DFT results

Al₄Mn₃Ni in Fmmm; r2SCAN; density of electronic states g(E) within roughly 0.4 eV on either side of the Fermi level: 0.472 states/eV per atom; spin polarisation near the Fermi level: -21.61 %; maximum spin magnetic moment on a single atom: 3.251 Bohr magnetons; energy difference ΔE with respect to the Pmmm ordered configuration: 1.118 meV atom⁻¹
ordered InP₀.₅As₀.₅ in P3̄m1, P-3m1 order with 12% unlike pairs; r2SCAN; density of electronic states g(E) within roughly 0.4 eV on either side of the Fermi level: 0.330 states/eV per atom